DFT results

We ran PBEsol on C15 Laves phase TaV₂ (-3% axial strain along [110] at fixed cross-section) and found that its wavenumber of the lowest-lying optical phonon at the Brillouin zone centre (negative if imaginary) is 162.8 1/cm.